We ran r²SCAN on InNb6S8 [P3, #143] and found that its lattice constant a is 9.711 Å and its cell length c is 3.367 Å. When substitutional Sb on the Si site (Sb_Si) (site 4 of 6) in Si8CGe7 [Pmm2, #25] (substituted fraction x = 1/16) is calculated with r²SCAN, the lattice constant a is 3.876 Å, the unit-cell parameter b is 7.688 Å, the cell length c is 10.78 Å, the ⟨d⟩ from the doped site to its 4 NNs is 2.560 Å and the ΔV/V (per-atom volumes) is 1.820 %.